Simulation summary

PBE gives a two-dimensional structure of ZrSn₃S₄Se₄ (remark: doubtful) an ionization energy of 6.0 eV.
LAK predicts that CdMgSSe in Pmm2 has a formation energy of -1.2 eV per atom.